{"formula": "Pt3Ni", "sg": "P4/mmm", "case": "uniaxial [001] strain of +1.6%", "xc": "MS-B86bl", "average volume per atom [Å^3/atom]": 14.0}
{"formula": "Hf2CoIn", "sg": "P4/mmm", "xc": "DFT (r2SCAN)", "average volume per atom [Å^3/atom]": 18.7}